First-principles data

Task: estimate the r2SCAN on r2SCAN+rVV10 geometries result for a surface Cu atom (bonded to 9 Cu, and to 2 Co of the adsorbate; level with the adsorbate-free surface's top heavy atom) beside the adsorbed product of the step CCTBA → CO* + C11H10Co2O5* (CCTBA dissociates at its Co-C bond) on pristine Cu(111) (coverage 1.14 per nm²) (remark: the product may have lower forms).
Answer: initial-state Bader charge of Cu (no core hole) -0.06 e and net Bader charge of the core-ionized copper atom, core-hole charge included 0.46 e